Computed values

BH2N(C(CH3)(NCH3))(CH3)* → BHN(C(CH3)(NCH3))(CH3)* + H* on the Ru(0001) surface; harmonic transition-state theory on optB88-vdW//rev-vdW-DF2 (remark: the same calculation in rev-vdW-DF2 missed its lab check on barriers); log10 kf(200 °C) in s⁻¹: 12.1; log10 kf(300 °C) in s⁻¹: 12.4; log10 kf(400 °C) in s⁻¹: 12.6; 300 °C reverse rate constant per site at unit coverages, log10(k/s⁻¹): 10.9; log10 of the reactive sticking probability at 300 °C: 0.0
reaction C2* → 2 C* on Mo(110) precovered with 10.7 O per nm², surface cell area 1.12 nm²; harmonic transition-state theory on r²SCAN+rVV10//rev-vdW-DF2 (remark: the same calculation in rev-vdW-DF2 missed its lab check on clean surfaces' barriers; the layer rearranges into a higher form than its reference, and a lower one may exist; the layer has a lower arrangement that the search missed); log10 kf(200 °C) in s⁻¹: 4.7; log10 kf(300 °C) in s⁻¹: 6.2; log10 kf(400 °C) in s⁻¹: 7.2